First-principles data

DFT-r2SCAN run on MgSnPbTe₃ in Imm2 finished: me* = 0.23 m₀
DFT-HSE06 run on Mg₃SnTe₄ in I4̄2m finished: computed VBM–CBM gap = 1.47 eV
DFT-r2SCAN run on CaMgAu₂ in P4/mmm, applied [100]–[001] shear of +2.4% (remark: without LO-TO splitting) finished: highest Γ-point phonon frequency = 243 cm^-1
DFT-PBEsol run on MgHfN₂ in Pnma finished: softest optical mode frequency at q = 0 (negative if unstable) = 80.02 cm^-1, κl,avg (300 K) = 24.20 W/m-K, lattice thermal conductivity (κxx + κyy + κzz)/3 at 300 K with one isotope per element = 24.59 W/m-K